First-principles data

Compound & Symmetry & Case & expt. & Method & Remark & Result \\
\hline
KRhSe₂(112̄0) surface & P3̄m1 & film 9.6 angstroms in thickness & - & HSEsol & - & ionization potential 4.11 eV \\
TiNi2Cu & Pmmn & (001) surface, 13.1 Å film & - & DFT-r2SCAN & - & work function 4.29 eV \\
Ta₂Nb₇(010) surface & C2/m & film 4.6 angstroms in thickness & - & DFT-HSE06 & doubtful & density of states within about 0.2 eV of the Fermi level 1.013 states/eV per atom \\
Ca₂Pd₆Sb & C2/m & palladium-site cobalt (10-fold site), 1 of 24 replaced & - & DFT-HSE06 & - & density of states within about 0.4 eV of the Fermi level 0.375 states/eV per atom; spin polarisation near the Fermi level 0.78 %; net spin moment of the cell 2.186 μB; largest spin moment on one atom 2.377 μB \\
CdHg₇S₄Se₄ & Pm & - & - & DFT-HSE06 & - & computed widest gap near the Fermi level 0.233 eV; computed gap between filled and empty levels 0.233 eV \\
MgCu₈In₃ & P3m1 & indium-site lead (next to 12 Cu, 3 In and 1 Mg), 1 of 9 replaced & - & DFT-PBEsol & - & density of states within about 0.4 eV of the Fermi level 0.258 states/eV per atom \\
NbWMo₂Se₈ & Imm2 & neutral selenium-site vacancy (site 4 of 4), 24-atom supercell, elemental reference states & - & rVV10 & doubtful: the cells may differ in a second way, such as a distortion that only some of them made, so their differences needn't come from the stated change & defect formation energy 2.64 eV \\
Zr₄ZnSb(101) surface & P4/mcc & film 8.6 angstroms in thickness & - & SG4 & doubtful: it includes the strain energy of another functional's geometry & surface energy 1.67 J/m² \\
Fe5Pt4Ni & Pmmm & (110) surface, 4.3 Å film & - & DFT-PBEsol & - & net moment 1.82 μB per atom \\
In2B2As3Sb & Cm & - & - & DFT-r2SCAN & - & lattice constant a 12.94 Å; lattice constant b 3.815 Å; lattice constant c 7.030 Å \\
IrGe₂ & Fm3̄m & germanium-site gallium, 1 of 16 replaced & - & BLYP & - & density of states within about 0.4 eV of the Fermi level 0.456 states/eV per atom \\
NbMoCo₄ & P6̄m2 & neutral molybdenum-site vacancy, cell size N_atoms = 36 & - & DFT-r2SCAN & - & density of states within about 0.4 eV of the Fermi level 1.038 states/eV per atom; spin polarisation near the Fermi level -30.15 %; net spin moment of the cell 40.38 μB; largest spin moment on one atom 1.745 μB \\
InGa₂Bi₃ & P2/m & - & - & DFT-r2SCAN & - & mean distance from Ga to its 12 nearest neighbours 3.390 Å \\
MnTa₂F₁₂ & P1̄ & atomically thin sheet, 2-layer & - & DFT-HSE06 & - & net moment 0.33 μB per atom \\
triclinic CaGe₂O₅ & - & germanium-site arsenic (site 3 of 3), 1 of 8 replaced & - & DFT-r2SCAN & - & substitution energy 3.07 eV \\
ordered In₀.₅Ga₀.₅N & - & (100) slab, thickness ≈ 8 Å, indexed as {11-20} in the underlying hexagonal cell & - & vdW-DF3-opt2 & - & ionization potential 5.67 eV \\
NbIrCo₄ & F4̄3m & neutral iridium-site vacancy, cell size N_atoms = 24 & - & PBEsol+DMFT & - & largest lasting moment of a d shell in the paramagnet 0.596 μB; largest instantaneous moment of a d shell 1.747 μB \\
Bi₂O₂S(001) surface & Pnnm & film 9.5 angstroms in thickness & - & vdW-DF3-opt1 & - & electron affinity 4.42 eV \\
Co₂ZnAl₃(101) surface & P4/mmm & film 8.2 angstroms in thickness & - & DFT-PBEsol & - & surface energy 2.08 J/m² \\
CaCu3Se3 & R-3 & Mg substituting for Ca, 1 in 4 & - & DFT (LDA) & doubtful: it includes the strain energy of another functional's geometry & substitution energy 2.09 eV \\
BiSbTe₃ & R3m & atomically thin sheet, 1-layer-thick film & - & DFT-HSE06 & doubtful & ionization potential 5.39 eV \\
CsCaHF₂ & P4/mmm & calcium-site bismuth, 1 of 6 replaced & - & r2SCAN+rVV10 & - & net spin moment of the cell 1 μB; largest spin moment on one atom 0.178 μB \\
In2Si2O7 & C2/m & Zr substituting for In, 1 in 8 & - & PET-OMat-S+D3(BJ) (machine-learned potential) & - & substitution energy -4.47 eV \\
Ag₄ZnIn₂(100) surface & C2/m & film 17.4 angstroms in thickness & - & DFT-r2SCAN & - & computed band gap 0.00 eV \\
BaAg₂SiSTe₃ & P1 & neutral silver-site vacancy (site 2 of 2), 32-atom supercell, elemental reference states & - & DFT-PBEsol & - & defect formation energy 0.29 eV \\
Ir₄PtAl₅ & P4/mmm & - & - & PET-OMAD-S (machine-learned potential) & doubtful: it relaxed to a cell whose proportions differ from the given one's by over 8% & volume 13.5 Å³ per atom \\
AcCuTeO₆(112̄0) surface & P312 & film 10.4 angstroms in thickness & - & HISS & - & computed band gap 2.25 eV \\
Hf₆Zr₂N & Fm3̄m & - & - & r2SCAN+SOC & - & density of states within about 0.2 eV of the Fermi level 1.006 states/eV per atom \\
tetradymite (Bi₂Te₂S) & - & - & a = 4.238, c = 29.589 Å (tetradymite) & r2SCAN+D3(BJ) & - & lattice constant a 4.255 Å; lattice constant c 30.47 Å \\
CdI₂ & - & cadmium-site silver in a sheet, 1 of 16 replaced & - & DFT-HSE06 & - & ionization potential 6.56 eV \\
SnGeS₂Se₂ & Cm & atomically thin sheet, 2-layer & - & SevenNet-0+D3(BJ) (machine-learned potential) & - & cleavage energy 0.29 J/m² \\
La2PtPdP2 & P-6m2 & S substituting for P (next to 3 Pd), 1 in 8 & - & r2SCAN+SOC & - & density of states within about 0.4 eV of the Fermi level 0.417 states/eV per atom \\